Simulation summary

- cubic V3ZrN4 (space group Pm-3m): RPA@PBEsol (remark: doubtful: it includes the strain energy of another functional's geometry) mixing enthalpy with respect to Fm-3m ZrN and Fm-3m VN 95.72 meV per atom